DFT results

rev-vdW-DF2 gives cyclo[CCHCHCHCH]* + O* → cyclo[CCCHCHCH]* + OH* on Rh(100) (remark: not checked against measurements) a ΔE_rxn (species adsorbed separately) of 0.07 eV.
PBE0-D3(BJ) on r2SCAN+rVV10 geometries predicts that the reaction Nb-O + HF → Nb-F + H-O of one molecule with one Nb-O bond in amorphous Nb2O5 (at one 1.88 Å bond picked for a low product, with the attacked Nb bonded to 5 O, and the leaving O to 2 Nb at an angle of 99° to the bond) (remark: a learned potential made the glass; the molecule splits at another bond first; the attacked bond doesn't fully break) has a theoretical Γ-point band gap of the product supercell of 4.91 eV.